Calculated properties

[HSE06 hybrid DFT] MnAgIn2Te4 (I-42m), -3% biaxial strain in the (001) plane: calculated VBM–CBM gap = 0.00 eV